DFT results

Ag10PtPd [C2/m]
functional: optB88-vdW
remark: doubtful: it includes the strain energy of another functional's geometry
mixing energy relative to PdAg5 and PtAg5 in the Cmmm structure: -1.877 meV atom⁻¹